substrate-free ZrO2 film with a thickness of 12 cation layers, cut parallel to the (001) plane of the polar Pca21 crystal, polar axis c, 1×2 cell, with 1 × (O²⁻ added on the positive face and O²⁻ taken off on the negative face) per 53 Å² cell by r²SCAN+rVV10 (remark: not checked against measurements) → average bond length d_avg of O coordinated to 2 metal atoms at the surface with negative polarization charge 2.01 angstrom, average partial charge (Bader) of O with cation coordination number 2 at the negative polar surface -1.25 e, average bond length d_avg of O coordinated to 3 metal atoms at the surface with negative polarization charge 2.17 angstrom, average partial charge (Bader) of O with cation coordination number 3 at the negative polar surface -1.34 e, average bond length d_avg of O coordinated to 4 metal atoms at the surface with negative polarization charge 2.23 angstrom, average partial charge (Bader) of O with cation coordination number 4 at the negative polar surface -1.39 e